Calculated properties

bare Mo(110) surface, C atom (bonded to 3 H and Si; one of 3 alike) of intact adsorbed SiMe3F, coverage 0.89 per nm² | r2SCAN on r2SCAN+rVV10 geometries (remark: at best metastable, as a reacted form is lower) | ground-state Bader charge of C: -0.78 e | spread of the C 1s initial-state shifts across like atoms (highest minus lowest): 0.06 eV
clean (0001) surface of hexagonal La2O3, C atom (bonded to 3 H and Si; one of 3 alike) of intact adsorbed SiMe3Cl, coverage 0.83 per nm² | r2SCAN on r2SCAN+rVV10 geometries (remark: at best metastable, as a reacted form is lower; a little less sure, as it converged slowly) | q_Bader(C) with the core hole (hole charge included): -1.42 e | number of electrons gained by the adsorbate on core-hole formation from Bader analysis, which overestimates the charge transfer: 0.10
an extra C atom in amorphous Ti42C17N41, in one cell, at the most stable site, with nearby atoms C 1.32, Ti 2.12, Ti 2.13, Ti 2.14, Ti 2.29 Å away | r2SCAN (remark: a most stable site has a host atom moved to another place, and a lower one may have been missed; a learned potential made the glass) | Bader effective charge of C: -1.25 e | approximate partial molar volume of carbon (per atom): 10.5 Å³ | displacement of the most displaced host atom (N): 2.63 Å
AlN (10-10) face with all top aluminum sites singly occupied by NH2 and all top nitrogen sites singly occupied by hydrogen, C atom (in CH6AlN2; bonded to 3 H and Al) of the adsorbed product of the step N-AlMe2* + N2H4 → N-AlMe(NHNH2)* + CH4 (earlier: AlMe3 monomer binds at N-H and loses Me as CH4), coverage 1.08 per nm² | r2SCAN on r2SCAN+rVV10 geometries (remark: the product may have lower forms) | ground-state Bader charge of C: -0.65 e | q_Bader(C) with the core hole (hole charge included): -1.32 e | number of electrons gained by the adsorbate on core-hole formation from Bader analysis, which overestimates the charge transfer: 0.14
(101) surface of α-cristobalite SiO2 with a single-silanol density of 4.9 nm⁻², C atom (in C8H23N4Ta; bonded to 3 H and N; one of 7 alike) of the adsorbed product of the step O-Ta(NMe2)4* + H → O-Ta(NMe2)3(NMeCH2)* + H2 (earlier: Ta(NMe2)5 binds at O-H and loses NMe2 as HNMe2), coverage 0.61 per nm² | r2SCAN on r2SCAN+rVV10 geometries (remark: the product may have lower forms) | ground-state Bader charge of C: 0.31 e | q_Bader(C) with the core hole (hole charge included): -0.76 e | number of electrons gained by the adsorbate on core-hole formation from Bader analysis, which overestimates the charge transfer: 0.08 | spread of the C 1s initial-state shifts across like atoms (highest minus lowest): 0.62 eV
bare Cu(100) surface, C atom (bonded to H, 2 C and Hf; one of 5 alike) of intact adsorbed HfCp(NMe2)3, coverage 0.99 per nm² | r2SCAN on r2SCAN+rVV10 geometries | ground-state Bader charge of C: -0.16 e | spread of the C 1s initial-state shifts across like atoms (highest minus lowest): 0.10 eV
bare W(110) surface, C atom (bonded to 3 H and C) of intact adsorbed Pt(MeCp)Me3, coverage 0.88 per nm² | r2SCAN on r2SCAN+rVV10 geometries (remark: partly dissociated, with a bond stretched by over 18%; at best metastable, as a reacted form is lower) | ground-state Bader charge of C: 0.03 e | q_Bader(C) with the core hole (hole charge included): -1.14 e | number of electrons gained by the adsorbate on core-hole formation from Bader analysis, which overestimates the charge transfer: 0.64
dimerized Ge(100) (2×1) fully covered by SH/H pairs, one per dimer, with the SH groups in line along one side of the row, C atom (in C2H5Zn; bonded to 2 H, C and Zn) of the adsorbed product of the step S-H* + ZnEt2 → S-ZnEt* + C2H6, coverage 0.78 per nm² | r2SCAN on r2SCAN+rVV10 geometries (remark: the product may have lower forms) | ground-state Bader charge of C: -0.25 e | q_Bader(C) with the core hole (hole charge included): -1.12 e | number of electrons gained by the adsorbate on core-hole formation from Bader analysis, which overestimates the charge transfer: 0.25